Calculated properties

When H* on Ru(10-15) with 8.9 pre-adsorbed H* per nm² (A = 1.69 nm²) is calculated with rev-vdW-DF2, the shortest H-Ru distance (adsorbate H, surface Ru) is 1.90 angstrom.